Computed values

formula, space group, method, calculated band gap [eV]
CaMgNi, P-62m, r2SCAN, 0.0